DFT results

crystal & system & theory & remark & Re 4f7/2 binding energy (referenced to the Fermi level, calibrated to one measured line) [eV] & XPS chemical shift of Re 4f7/2 from the substrate component [eV] \\
\hline
bare Re(0001) & surface Re atom (bonded to 9 Re, and to N of the adsorbate; 0.1 Å above the adsorbate-free surface's top heavy atom; one of 2 alike) beside the adsorbed product of the step SiMe3(NMe2) → SiMe3* + NMe2*, coverage 0.95 per nm² & PBEsol ΔSCF on r2SCAN+rVV10 geometries & its lab check passed, but had no case like this; the product may have lower forms & 40.42 & -0.02 \\